Relaxed structures from a DFT study of Ni substituting for Al at the Σ3 (112)[1-10] symmetric tilt grain boundary in CsCl-type RhAl

They can include metastable forms and reference structures, such as a clean host or a free molecule. Learned potentials proposed many of the starting structures, and made any amorphous part.

A periodic cell (Al95NiRh96, net moment 0.5 μB), relaxed in r2SCAN with the first 24 atoms held:
192
Lattice="8.4246 5.159 0 -8.4246 5.159 0 0 0 29.5467" pbc="T T T"
Rh -2.107 2.631 0
Rh 2.106 2.631 0
Al -6.319 5.204 0
Al -2.106 5.204 0
Al 2.106 5.204 0
Al 6.318 5.204 0
Rh -2.106 7.79 0
Rh 2.106 7.79 0
Al 0 1.769 1.339
Al -4.212 6.928 1.339
Al 0 6.928 1.339
Al 4.212 6.928 1.339
Rh -4.213 4.329 1.374
Rh 0 4.329 1.374
Rh 4.213 4.329 1.374
Rh 0 9.488 1.374
Al 0 1.769 28.207
Rh -4.213 4.329 28.173
Rh 0 4.329 28.173
Rh 4.213 4.329 28.173
Al -4.212 6.928 28.207
Al 0 6.928 28.207
Al 4.212 6.928 28.207
Rh 0 9.488 28.173
Al -2.105 3.464 2.484
Al 2.107 3.463 2.483
Rh -6.317 6.056 2.513
Rh -2.105 6.056 2.513
Rh 2.107 6.057 2.512
Rh 6.32 6.057 2.512
Al -2.105 8.622 2.484
Al 2.107 8.623 2.484
Al 0.002 0.022 3.729
Al -4.21 5.182 3.732
Al 0.002 5.181 3.729
Al 4.215 5.181 3.729
Rh -4.21 2.597 3.777
Rh 0.002 2.596 3.778
Rh 4.214 2.596 3.779
Rh 0.001 7.755 3.778
Al -2.103 1.734 4.948
Al 2.109 6.892 4.949
Al 2.11 1.733 4.951
Rh -6.315 4.319 4.959
Rh -2.103 4.319 4.959
Rh 2.109 4.317 4.958
Rh 6.321 4.317 4.958
Al -2.104 6.892 4.951
Rh 0.004 0.868 6.179
Al -4.208 3.458 6.181
Al 0.005 3.455 6.18
Al 4.216 3.455 6.183
Rh -4.208 6.03 6.187
Rh 0.004 6.027 6.179
Rh 4.216 6.029 6.177
Al 0.003 8.614 6.18
Rh -2.101 2.593 7.387
Rh 2.113 2.589 7.394
Al -6.313 5.172 7.399
Al -2.101 5.171 7.399
Al 2.112 5.17 7.392
Al 6.323 5.17 7.392
Rh -2.102 7.748 7.394
Rh 2.111 7.752 7.387
Al 0.006 1.723 8.605
Rh -4.206 4.314 8.605
Rh 0.009 4.309 8.602
Rh 4.219 4.315 8.601
Al -4.206 6.891 8.633
Al 0.006 6.882 8.605
Al 4.218 6.885 8.604
Rh 0.003 9.467 8.602
Al -2.096 3.446 9.834
Al 2.121 3.444 9.842
Rh -6.319 6.018 9.831
Rh -2.092 6.019 9.831
Rh 2.115 6.026 9.812
Rh 6.324 6.026 9.811
Al -2.107 8.603 9.842
Al 2.111 8.605 9.834
Rh -4.204 2.588 10.996
Rh 0.009 2.576 11.001
Rh -4.204 7.741 11.014
Rh 0.007 7.736 11.001
Al 4.22 5.134 11.073
Al -4.204 5.165 11.06
Al 0.019 5.153 11.055
Al -0.004 10.312 11.055
Al -2.097 1.717 12.289
Al 2.15 1.751 12.326
Rh -6.318 4.283 12.263
Rh -2.09 4.282 12.263
Rh 2.12 4.297 12.255
Rh 6.321 4.296 12.255
Al -2.132 6.909 12.325
Al 2.114 6.877 12.288
Rh 0.008 0.85 13.401
Al -4.204 3.419 13.432
Al 0.015 3.414 13.432
Rh -4.202 6.007 13.41
Rh 0.011 6.009 13.401
Rh 4.222 6.041 13.382
Al 0.001 8.574 13.432
Ni 4.22 3.443 13.629
Al 2.158 5.08 14.736
Al 6.287 5.08 14.736
Rh -2.093 2.529 14.774
Rh 2.034 2.488 14.803
Al -6.303 5.107 14.77
Al -2.1 5.107 14.77
Rh -2.017 7.648 14.802
Rh 2.111 7.688 14.773
Al 4.22 3.37 15.999
Rh -0.005 0.813 16.136
Al -4.204 3.383 16.108
Al 0.003 3.381 16.11
Rh -4.203 5.971 16.146
Rh 0.024 5.972 16.135
Rh 4.221 5.99 16.121
Al 0.013 8.54 16.109
Al -2.1 1.684 17.245
Al 2.111 1.687 17.243
Al -2.095 6.846 17.243
Al 2.116 6.843 17.245
Rh -6.315 4.251 17.285
Rh -2.094 4.251 17.285
Rh 2.123 4.256 17.271
Rh 6.317 4.256 17.27
Rh 0.008 2.554 18.544
Al -4.205 5.132 18.494
Al 0.014 5.128 18.489
Al 4.219 5.127 18.477
Rh -4.205 7.719 18.52
Rh 0.006 7.713 18.544
Rh 4.22 7.713 18.542
Al 0 10.287 18.489
Al -2.099 3.423 19.712
Al 2.116 3.424 19.703
Rh -6.312 6 19.719
Rh -2.099 6 19.719
Rh 2.115 6 19.722
Rh 6.323 5.999 19.722
Al -2.104 8.583 19.703
Al 2.111 8.582 19.712
Al 0.005 1.704 20.942
Rh -4.207 4.291 20.942
Rh 0.007 4.291 20.942
Rh 4.218 4.291 20.938
Al -4.207 6.867 20.93
Al 0.006 6.863 20.942
Al 4.218 6.863 20.941
Rh 0.004 9.45 20.942
Rh -2.102 2.574 22.155
Rh 2.112 2.573 22.152
Al -6.314 5.153 22.152
Al -2.101 5.153 22.152
Al 2.111 5.152 22.152
Al 6.322 5.152 22.152
Rh -2.102 7.732 22.152
Rh 2.111 7.732 22.155
Rh 0.004 0.855 23.366
Al -4.209 3.441 23.366
Al 0.004 3.441 23.366
Al 4.216 3.441 23.364
Rh -4.209 6.014 23.363
Rh 0.004 6.013 23.366
Rh 4.216 6.013 23.366
Al 0.003 8.6 23.366
Al -2.103 1.722 24.598
Al 2.109 1.722 24.596
Rh -6.316 4.306 24.587
Rh -2.104 4.306 24.587
Rh 2.109 4.306 24.587
Rh 6.321 4.306 24.587
Al -2.104 6.881 24.596
Al 2.109 6.881 24.597
Al 0.002 0.014 25.817
Rh -4.211 2.588 25.768
Rh 0.002 2.588 25.768
Rh 4.214 2.588 25.768
Al -4.21 5.173 25.816
Al 0.002 5.173 25.817
Al 4.214 5.173 25.817
Rh 0.001 7.747 25.768
Rh -6.317 6.052 27.034
Rh -2.105 6.052 27.034
Rh 2.107 6.052 27.034
Rh 6.319 6.052 27.034
Al -2.105 3.459 27.064
Al 2.107 3.459 27.063
Al -2.105 8.618 27.063
Al 2.107 8.618 27.064

A periodic cell (Al95NiRh96, net moment 1.2 μB), relaxed in r2SCAN with the first 24 atoms held:
192
Lattice="8.4246 5.159 0 -8.4246 5.159 0 0 0 29.5467" pbc="T T T"
Rh -2.107 2.631 0
Rh 2.106 2.631 0
Al -6.319 5.204 0
Al -2.106 5.204 0
Al 2.106 5.204 0
Al 6.318 5.204 0
Rh -2.106 7.79 0
Rh 2.106 7.79 0
Al 0 1.769 1.339
Al -4.212 6.928 1.339
Al 0 6.928 1.339
Al 4.212 6.928 1.339
Rh -4.213 4.329 1.374
Rh 0 4.329 1.374
Rh 4.213 4.329 1.374
Rh 0 9.488 1.374
Al 0 1.769 28.207
Rh -4.213 4.329 28.173
Rh 0 4.329 28.173
Rh 4.213 4.329 28.173
Al -4.212 6.928 28.207
Al 0 6.928 28.207
Al 4.212 6.928 28.207
Rh 0 9.488 28.173
Al -2.105 3.461 2.485
Al 2.107 3.46 2.483
Rh -6.317 6.054 2.511
Rh -2.105 6.053 2.512
Rh 2.107 6.053 2.511
Rh 6.32 6.054 2.51
Al -2.105 8.619 2.483
Al 2.107 8.619 2.483
Al 0.002 0.017 3.728
Al -4.21 5.176 3.73
Al 0.002 5.176 3.729
Al 4.214 5.176 3.728
Rh -4.21 2.591 3.776
Rh 0.002 2.591 3.776
Rh 4.214 2.59 3.776
Rh 0.002 7.749 3.776
Al -2.103 1.727 4.947
Al 2.109 1.725 4.947
Al 2.109 6.884 4.947
Rh -6.316 4.31 4.956
Rh -2.103 4.312 4.961
Rh 2.109 4.31 4.956
Rh 6.321 4.311 4.954
Al -2.103 6.885 4.95
Rh 0.004 0.86 6.175
Al -4.209 3.446 6.179
Al 0.005 3.446 6.18
Al 4.217 3.445 6.178
Rh -4.208 6.018 6.179
Rh 0.005 6.018 6.178
Rh 4.217 6.019 6.175
Al 0.003 8.604 6.178
Rh -2.101 2.58 7.387
Rh 2.114 2.576 7.387
Al -6.315 5.156 7.391
Al -2.101 5.161 7.404
Al 2.114 5.156 7.391
Al 6.324 5.157 7.391
Rh -2.101 7.742 7.386
Rh 2.109 7.735 7.387
Al 0.007 1.71 8.601
Rh -4.213 4.293 8.6
Rh 0.013 4.293 8.6
Rh 4.223 4.298 8.595
Al -4.202 6.868 8.606
Al 0.003 6.868 8.605
Al 4.217 6.869 8.601
Rh 0.002 9.457 8.595
Al -2.099 3.436 9.834
Al 2.12 3.43 9.835
Rh -6.315 6.001 9.817
Rh -2.099 6.006 9.818
Rh 2.117 6.001 9.817
Rh 6.326 6.011 9.811
Al 2.107 8.589 9.835
Al -2.099 8.57 9.867
Rh 0.012 2.566 10.998
Al 4.222 5.14 11.047
Rh -4.218 7.723 10.995
Rh 0.022 7.722 10.994
Rh 4.216 7.726 10.998
Al 0.005 10.299 11.047
Al -4.183 5.157 11.059
Al -0.013 5.157 11.058
Al -2.098 1.71 12.29
Al 2.117 1.698 12.29
Rh -6.319 4.264 12.265
Rh -2.097 4.26 12.27
Rh 2.123 4.264 12.265
Rh 6.326 4.305 12.262
Ni -2.098 6.879 12.313
Al 2.113 6.857 12.29
Rh 0.013 0.838 13.406
Al -4.207 3.393 13.426
Al 0.012 3.392 13.427
Al 4.258 3.361 13.407
Rh -4.224 5.975 13.407
Rh 0.03 5.974 13.406
Rh 4.218 5.998 13.406
Al -0.03 8.519 13.406
Al -2.096 5.148 14.735
Rh -2.097 2.539 14.777
Rh 2.114 2.538 14.775
Al -6.304 5.122 14.761
Al 2.113 5.122 14.761
Al 6.329 5.127 14.767
Rh -2.096 7.711 14.794
Rh 2.117 7.698 14.775
Rh 0.01 0.846 16.145
Al -4.203 3.407 16.105
Al 0.008 3.408 16.105
Al 4.221 3.411 16.096
Rh -4.199 6.007 16.145
Rh 0.006 6.006 16.145
Rh 4.221 6.004 16.145
Al 0.009 8.57 16.096
Al -2.098 1.713 17.25
Al 2.116 1.711 17.248
Al 2.113 6.87 17.248
Rh -6.311 4.278 17.278
Rh -2.098 4.28 17.277
Rh 2.114 4.278 17.279
Rh 6.327 4.278 17.282
Al -2.098 6.872 17.251
Rh -4.206 2.58 18.545
Rh 0.008 2.58 18.545
Al -4.204 5.153 18.495
Al 0.007 5.153 18.495
Al 4.219 5.153 18.495
Rh -4.205 7.739 18.544
Rh 0.008 7.739 18.544
Al 0.007 10.312 18.496
Al -2.1 3.444 19.711
Al 2.112 3.443 19.713
Rh -6.312 6.018 19.723
Rh -2.1 6.019 19.724
Rh 2.113 6.018 19.723
Rh 6.325 6.018 19.723
Al -2.1 8.602 19.714
Al 2.112 8.602 19.713
Al 0.005 1.722 20.944
Rh -4.207 4.308 20.945
Rh 0.005 4.308 20.946
Rh 4.218 4.308 20.945
Al -4.207 6.88 20.944
Al 0.006 6.88 20.943
Al 4.218 6.88 20.944
Rh 0.006 9.467 20.946
Rh -2.102 2.586 22.156
Rh 2.111 2.586 22.156
Al -6.314 5.166 22.156
Al -2.102 5.166 22.156
Al 2.11 5.166 22.156
Al 6.323 5.166 22.156
Rh -2.102 7.746 22.157
Rh 2.11 7.745 22.156
Rh 0.004 0.865 23.368
Al -4.209 3.452 23.369
Al 0.003 3.452 23.369
Al 4.216 3.452 23.369
Rh -4.209 6.024 23.368
Rh 0.004 6.024 23.368
Rh 4.216 6.024 23.368
Al 0.004 8.611 23.369
Al -2.104 1.73 24.599
Al 2.109 1.73 24.599
Rh -6.316 4.314 24.589
Rh -2.104 4.314 24.589
Rh 2.109 4.314 24.589
Rh 6.321 4.314 24.59
Al -2.104 6.889 24.599
Al 2.109 6.889 24.599
Al 0.002 0.02 25.819
Rh -4.211 2.594 25.769
Rh 0.001 2.594 25.769
Rh 4.214 2.594 25.77
Al -4.21 5.178 25.819
Al 0.002 5.178 25.819
Al 4.214 5.179 25.819
Rh 0.002 7.753 25.769
Rh -6.317 6.055 27.035
Rh -2.105 6.055 27.035
Rh 2.107 6.055 27.035
Rh 6.319 6.055 27.035
Al -2.105 3.462 27.065
Al 2.107 3.462 27.065
Al -2.105 8.621 27.065
Al 2.107 8.621 27.065

A periodic cell (Al95NiRh96, net moment 1.4 μB), relaxed in r2SCAN with the first 24 atoms held:
192
Lattice="8.4246 5.159 0 -8.4246 5.159 0 0 0 29.5467" pbc="T T T"
Rh -2.107 2.631 0
Rh 2.106 2.631 0
Al -6.319 5.204 0
Al -2.106 5.204 0
Al 2.106 5.204 0
Al 6.318 5.204 0
Rh -2.106 7.79 0
Rh 2.106 7.79 0
Al 0 1.769 1.339
Al -4.212 6.928 1.339
Al 0 6.928 1.339
Al 4.212 6.928 1.339
Rh -4.213 4.329 1.374
Rh 0 4.329 1.374
Rh 4.213 4.329 1.374
Rh 0 9.488 1.374
Al 0 1.769 28.207
Rh -4.213 4.329 28.173
Rh 0 4.329 28.173
Rh 4.213 4.329 28.173
Al -4.212 6.928 28.207
Al 0 6.928 28.207
Al 4.212 6.928 28.207
Rh 0 9.488 28.173
Al -2.105 3.461 2.482
Al 2.107 3.461 2.482
Rh -6.317 6.054 2.511
Rh -2.105 6.054 2.511
Rh 2.107 6.054 2.511
Rh 6.319 6.054 2.511
Al -2.105 8.62 2.482
Al 2.107 8.62 2.482
Al 0.002 0.018 3.728
Al -4.21 5.177 3.728
Al 0.002 5.177 3.728
Al 4.214 5.177 3.728
Rh -4.211 2.592 3.776
Rh 0.002 2.592 3.776
Rh 4.214 2.592 3.776
Rh 0.001 7.751 3.776
Al -2.103 1.728 4.946
Al 2.109 1.727 4.947
Al -2.104 6.887 4.947
Al 2.109 6.886 4.947
Rh -6.316 4.311 4.956
Rh -2.103 4.312 4.955
Rh 2.109 4.311 4.956
Rh 6.321 4.312 4.957
Rh 0.004 0.861 6.177
Al -4.209 3.448 6.176
Al 0.004 3.448 6.176
Al 4.216 3.448 6.177
Rh -4.208 6.021 6.177
Rh 0.004 6.021 6.177
Rh 4.216 6.02 6.177
Al 0.004 8.607 6.177
Rh -2.101 2.584 7.385
Rh 2.111 2.581 7.388
Al -6.314 5.161 7.39
Al -2.101 5.162 7.389
Al 2.111 5.161 7.39
Al 6.323 5.162 7.391
Rh -2.101 7.741 7.389
Rh 2.111 7.74 7.388
Al 0.005 1.715 8.6
Rh -4.207 4.302 8.598
Rh 0.007 4.301 8.598
Rh 4.217 4.3 8.599
Al -4.207 6.874 8.603
Al 0.006 6.874 8.603
Al 4.219 6.874 8.6
Rh 0.007 9.459 8.599
Al -2.099 3.434 9.831
Al 2.112 3.433 9.834
Rh -6.313 6.009 9.821
Rh -2.099 6.01 9.819
Rh 2.114 6.009 9.821
Rh 6.325 6.018 9.812
Al -2.099 8.595 9.832
Al 2.114 8.592 9.834
Rh 0.006 2.568 10.998
Al -4.208 5.142 11.049
Al 0.011 5.141 11.05
Rh -4.208 7.725 11.003
Rh 0.012 7.725 11.002
Rh 4.223 7.728 10.998
Al 0.008 10.305 11.05
Al 4.219 5.146 11.051
Rh 6.327 4.268 12.22
Al -2.097 1.682 12.322
Al 2.111 1.699 12.301
Rh -6.314 4.263 12.265
Rh -2.098 4.266 12.256
Rh 2.119 4.263 12.265
Al -2.097 6.859 12.293
Al 2.119 6.858 12.3
Rh 0.016 0.836 13.409
Al -4.207 3.393 13.435
Al 0.012 3.392 13.435
Al 4.258 3.412 13.448
Rh -4.207 5.989 13.4
Rh 0.015 5.989 13.401
Rh 4.216 5.997 13.41
Al -0.028 8.57 13.448
Rh -2.097 2.535 14.773
Rh 2.134 2.536 14.773
Al -6.305 5.118 14.773
Al -2.095 5.09 14.773
Al 2.115 5.117 14.773
Ni 6.328 5.056 14.773
Rh -2.095 7.61 14.773
Rh 2.098 7.695 14.773
Rh 0.016 0.838 16.137
Al -4.207 3.394 16.112
Al 0.012 3.394 16.112
Al 4.258 3.413 16.099
Rh -4.207 5.99 16.146
Rh 0.014 5.99 16.146
Rh 4.216 5.997 16.137
Al -0.029 8.572 16.099
Al -2.097 1.683 17.225
Al 2.11 1.7 17.246
Al 2.119 6.858 17.246
Rh -6.315 4.263 17.281
Rh -2.098 4.266 17.29
Rh 2.119 4.263 17.281
Rh 6.326 4.269 17.327
Al -2.097 6.86 17.253
Rh 0.005 2.569 18.549
Al -4.208 5.142 18.497
Al 0.011 5.142 18.497
Al 4.219 5.147 18.496
Rh -4.208 7.726 18.544
Rh 0.011 7.726 18.544
Rh 4.222 7.728 18.549
Al 0.008 10.306 18.496
Al -2.1 3.434 19.716
Al 2.112 3.434 19.713
Rh -6.313 6.01 19.726
Rh -2.099 6.01 19.728
Rh 2.114 6.01 19.726
Rh 6.325 6.018 19.735
Al -2.099 8.596 19.715
Al 2.114 8.593 19.713
Al 0.005 1.715 20.946
Rh -4.207 4.302 20.949
Rh 0.006 4.302 20.949
Rh 4.216 4.301 20.948
Al -4.207 6.874 20.943
Al 0.006 6.874 20.943
Al 4.219 6.874 20.946
Rh 0.007 9.46 20.948
Rh -2.101 2.584 22.162
Rh 2.111 2.581 22.159
Al -6.314 5.161 22.157
Al -2.101 5.162 22.158
Al 2.111 5.161 22.157
Al 6.323 5.162 22.156
Rh -2.101 7.741 22.158
Rh 2.111 7.74 22.158
Rh 0.004 0.862 23.37
Al -4.209 3.449 23.37
Al 0.004 3.449 23.37
Al 4.216 3.448 23.369
Rh -4.208 6.021 23.37
Rh 0.004 6.021 23.369
Rh 4.216 6.021 23.37
Al 0.004 8.607 23.369
Al -2.103 1.728 24.6
Al 2.109 1.728 24.6
Rh -6.316 4.312 24.591
Rh -2.103 4.312 24.592
Rh 2.109 4.312 24.591
Rh 6.321 4.312 24.59
Al -2.104 6.887 24.6
Al 2.109 6.887 24.6
Al 0.002 0.018 25.819
Rh -4.211 2.592 25.771
Rh 0.002 2.592 25.771
Rh 4.214 2.592 25.77
Al -4.21 5.177 25.819
Al 0.002 5.177 25.819
Al 4.214 5.177 25.819
Rh 0.002 7.751 25.77
Rh -6.317 6.054 27.036
Rh -2.105 6.054 27.036
Rh 2.107 6.054 27.035
Rh 6.319 6.055 27.035
Al -2.105 3.461 27.065
Al 2.107 3.461 27.065
Al -2.105 8.62 27.065
Al 2.107 8.62 27.065

A slab (Al95NiRh96, net moment 0.8 μB), relaxed in r2SCAN with the first 24 atoms held:
192
Lattice="8.4246 5.159 0 -8.4246 5.159 0 0 0 41.01" pbc="T T F"
Rh -4.213 4.344 18.525
Rh 0 4.344 18.525
Rh 4.213 4.344 18.525
Rh 0 9.503 18.525
Al 0 1.785 18.557
Al -4.212 6.944 18.557
Al 0 6.944 18.557
Al 4.212 6.944 18.557
Rh -2.107 2.648 19.896
Rh 2.106 2.648 19.896
Al -6.319 5.22 19.896
Al -2.106 5.22 19.896
Al 2.106 5.22 19.896
Al 6.318 5.22 19.896
Rh -2.106 7.807 19.896
Rh 2.106 7.807 19.896
Al 0 1.784 21.236
Al -4.212 6.943 21.236
Al 0 6.943 21.236
Al 4.212 6.943 21.236
Rh -4.213 4.344 21.27
Rh 0 4.344 21.27
Rh 4.213 4.344 21.27
Rh 0 9.503 21.27
Al -4.217 3.421 6.513
Al -0.005 3.421 6.513
Al 4.207 3.421 6.513
Al -0.005 8.58 6.513
Rh -0.005 0.831 6.588
Rh -4.217 5.99 6.588
Rh -0.005 5.99 6.588
Rh 4.207 5.99 6.588
Al -2.112 1.673 7.526
Al 2.101 1.673 7.526
Al -2.112 6.832 7.526
Al 2.101 6.832 7.526
Rh -6.323 4.229 7.651
Rh -2.111 4.229 7.651
Rh 2.101 4.229 7.651
Rh 6.313 4.229 7.651
Rh -0.007 2.567 8.915
Al -4.219 5.152 8.858
Al -0.006 5.152 8.858
Al 4.206 5.152 8.858
Rh -4.219 7.726 8.915
Rh -0.007 7.726 8.915
Rh 4.206 7.726 8.915
Al -0.006 10.311 8.858
Al -2.113 3.439 10.038
Al 2.1 3.439 10.038
Al -2.113 8.598 10.038
Al 2.1 8.598 10.038
Rh -6.325 6.022 10.101
Rh -2.112 6.022 10.101
Rh 2.1 6.022 10.101
Rh 6.312 6.022 10.101
Al -0.006 1.721 11.295
Rh -4.218 4.3 11.304
Rh -0.006 4.3 11.304
Rh 4.206 4.3 11.304
Al -4.218 6.88 11.295
Al -0.006 6.88 11.295
Al 4.207 6.88 11.295
Rh -0.006 9.459 11.304
Rh -2.111 2.599 12.522
Rh 2.101 2.599 12.522
Al -6.323 5.171 12.501
Al -2.111 5.171 12.501
Al 2.101 5.171 12.501
Al 6.313 5.171 12.501
Rh -2.111 7.758 12.522
Rh 2.101 7.758 12.522
Rh -0.004 0.873 13.721
Al -4.216 3.46 13.721
Al -0.004 3.46 13.721
Al 4.208 3.46 13.721
Rh -4.216 6.032 13.721
Rh -0.004 6.032 13.721
Rh 4.208 6.032 13.721
Al -0.004 8.619 13.721
Al -2.109 1.742 14.948
Al 2.103 1.742 14.948
Rh -6.321 4.328 14.945
Rh -2.109 4.328 14.945
Rh 2.103 4.328 14.945
Rh 6.315 4.328 14.946
Al -2.109 6.901 14.948
Al 2.103 6.901 14.948
Rh -4.214 2.606 16.123
Rh -0.002 2.606 16.123
Rh 4.21 2.606 16.123
Rh -0.002 7.765 16.123
Al -0.002 0.033 16.169
Al -4.214 5.192 16.169
Al -0.002 5.192 16.169
Al 4.21 5.192 16.169
Al -2.107 3.476 17.414
Al 2.105 3.476 17.414
Rh -6.32 6.069 17.387
Rh -2.107 6.069 17.387
Rh 2.105 6.069 17.387
Rh 6.317 6.069 17.387
Al -2.107 8.635 17.413
Al 2.105 8.635 17.413
Al -2.107 3.475 22.377
Al 2.105 3.475 22.377
Rh -6.319 6.069 22.406
Rh -2.107 6.069 22.407
Rh 2.105 6.069 22.406
Rh 6.317 6.069 22.406
Al -2.107 8.634 22.377
Al 2.105 8.634 22.377
Al -0.002 0.033 23.624
Al -4.215 5.192 23.626
Al -0.002 5.192 23.624
Al 4.21 5.192 23.624
Rh -4.214 2.607 23.671
Rh -0.002 2.607 23.671
Rh 4.21 2.607 23.672
Rh -0.002 7.766 23.671
Al -2.109 1.741 24.84
Al 2.104 1.74 24.841
Rh 6.316 4.324 24.85
Al -2.11 6.899 24.841
Al 2.103 6.9 24.84
Rh -6.321 4.326 24.851
Rh -2.109 4.326 24.851
Rh 2.103 4.324 24.85
Rh -0.004 0.877 26.069
Al -4.216 3.464 26.075
Al -0.003 3.462 26.074
Al 4.208 3.462 26.075
Rh -4.216 6.037 26.075
Rh -0.004 6.036 26.069
Rh 4.208 6.037 26.069
Al -0.004 8.621 26.075
Rh -2.111 2.594 27.276
Rh 2.102 2.591 27.279
Al -6.323 5.173 27.283
Al -2.111 5.173 27.283
Al 2.101 5.173 27.28
Al 6.313 5.173 27.28
Rh -2.111 7.75 27.279
Rh 2.101 7.753 27.275
Al -0.006 1.727 28.507
Rh -4.218 4.316 28.491
Rh -0.005 4.314 28.488
Rh 4.206 4.318 28.484
Al -4.218 6.892 28.527
Al -0.005 6.886 28.507
Al 4.207 6.89 28.511
Rh -0.007 9.472 28.488
Al -2.113 3.436 29.711
Al 2.103 3.435 29.711
Rh -6.329 6.015 29.702
Rh -2.108 6.014 29.702
Rh 2.099 6.021 29.689
Rh 6.313 6.02 29.69
Al -2.115 8.594 29.711
Al 2.1 8.596 29.712
Rh -4.219 2.592 30.903
Rh -0.01 2.574 30.904
Rh 4.205 2.591 30.911
Rh -0.002 7.733 30.904
Al 4.206 5.147 30.969
Al -4.219 5.169 30.98
Al -0.006 5.158 30.975
Al 8.417 5.158 30.975
Al -2.107 1.707 32.14
Al 2.115 1.716 32.149
Rh -6.329 4.285 32.089
Rh -2.109 4.284 32.089
Rh 2.088 4.284 32.071
Rh 6.323 4.282 32.07
Al -2.127 6.874 32.148
Al 2.094 6.867 32.14
Rh 4.206 5.997 33.303
Rh -0.017 0.776 33.371
Rh 0.006 5.934 33.371
Rh -4.217 5.966 33.365
Al -4.219 3.419 33.481
Al 0.006 3.379 33.472
Ni 4.205 3.485 33.487
Al -0.018 8.538 33.471
Rh 2.103 2.528 34.399
Rh -2.104 2.55 34.412
Rh -2.116 7.687 34.398
Rh 2.092 7.71 34.412
Al -6.332 5.13 34.491
Al -2.103 5.129 34.489
Al 2.184 5.093 34.458
Al 6.227 5.094 34.457
